With r2SCAN, we obtain for BiSc5Te4 (space group C2/m, #12) a lattice parameter a of 7.232 Å, a lattice parameter b of 20.90 Å and a lattice parameter c of 4.181 Å.
Calculations on thortveitite-type Mn2As2O7 (110) (film thickness 10.4 Å) with r2SCAN (remark: not the ground state) yield an EA of 4.17 eV.
With PET-OMat-S (machine-learned potential), we obtain for vanadium-site Cr in V4PS8 (space group F-43m, #216) (1 in every 8 substituted) an energy of substitution of 0.52 eV.
Calculations on Ba2Si (010) (space group Pnma, #62) (film thickness 7.9 Å) with PBEsol (remark: doubtful: the gap is so narrow that the bands may be crossed or inverted) yield a theoretical energy gap of 0.07 eV.
With PBEsol, we obtain for the (101) surface of MgSc5Pt4 (space group P4/mmm) (9.8 Å film) a surface energy of 1.73 J/m^2.
With r2SCAN-L, we obtain for SnCsSbBr6 (space group P312, #149) an electron effective mass of 0.75 m_0.
With MACE-MPA-0 (machine-learned potential), we obtain for NiHfGe2 (space group P4/nmm, #129) a ΔE_f of -0.53 eV atom⁻¹.
With PBEsol, we obtain for FeMn3 (100) (space group I4/mmm, #139) (film thickness 5.2 Å) (remark: doubtful) a surface energy of 3.47 J/m^2.
With r2SCAN, we obtain for Nb substituting for W (site 1 of 5) in W5GeSi9 (space group I4mm) (10% Nb) a lattice parameter a of 3.227 Å, a lattice parameter c of 39.42 Å, an average distance from the dopant site to its 10 nearest neighbors of 2.637 Å and a relative change in volume per atom of 0.750 %.
With HISS+SOC, we obtain for a neutral O interstitial defect in Al2Ta4CN (space group P-3m1, #164) (32 atoms per supercell) a N(E) within ~0.4 eV of E_F of 0.236 states/eV per atom.
With PBEsol, we obtain for Heusler AlNi2V an average volume per atom of 11.8 Å³/atom.
With PBEsol, we obtain for CdPbOCl2 (space group P2_1/c, #14) (remark: doubtful) a directionally averaged hole effective mass (harmonic mean) of 6.675 m_0.
Calculations on In-site Ga in AuCu3-type In3U (1 in every 24 substituted) with PBEsol (remark: doubtful: the result may have an error that comes from the set-up or the analysis) yield a maximum local spin moment of 2.395 μB.
With TM, we obtain for ScBiO3 (space group P21/c) (remark: doubtful: it includes the strain energy of another functional's geometry) a ΔE_f of -2.44 eV atom⁻¹.
With r2SCAN, we obtain for the neutral Ga vacancy (6-fold site) in AlGa3Mg2O8 (space group C2/m, #12) (pure-element reservoirs, 28-atom supercell) an E_form of 9.54 eV.
Calculations on AuCuRb2I2Br4 (space group Fmmm, #69) with PBEsol yield an average volume per atom of 32.7 Å³/atom.